First-principles data

Ba2Mo5O8N in P4/mmm by r2SCAN => net spin moment 0.00 Bohr magnetons per atom
CuIr$_{3}$Tm$_{2}$ in R-3m by r2SCAN (remark: 4f moments left out) => net spin moment 0.00 Bohr magnetons per atom
MnTcO4 in P-1 by r2SCAN+U => net spin moment 0.00 Bohr magnetons per atom
F$_{5}$Fr$_{2}$Mn in Cmc2$_{1}$ by r2SCAN+U+rVV10 (remark: the magnetic order is undecided) => net spin moment 0.50 Bohr magnetons per atom
Li4MnCr3O8 in C2/m by r2SCAN+U => net spin moment 0.00 Bohr magnetons per atom
K3Mn2Sn2 in P6/mmm by r2SCAN (remark: the magnetic order is undecided) => net spin moment 0.01 Bohr magnetons per atom
Co$_{2}$MgNi$_{3}$O$_{8}$ in R-3m by r2SCAN => net spin moment 0.29 Bohr magnetons per atom
Sc2S3 in Fddd by r2SCAN => net spin moment 0.00 Bohr magnetons per atom
Sr5CuF12 in C2/m by r2SCAN (remark: the magnetic order is undecided) => net spin moment 0.06 Bohr magnetons per atom
B$_{4}$Os$_{3}$Sc in Cmcm by PBE => net spin moment 0.00 Bohr magnetons per atom
BiCdS2Cl in Pnma by PBE => net spin moment 0.00 Bohr magnetons per atom
La$_{2}$O$_{5}$Te$_{2}$Ti$_{2}$ in I4/mmm by HSE06 => net spin moment 0.00 Bohr magnetons per atom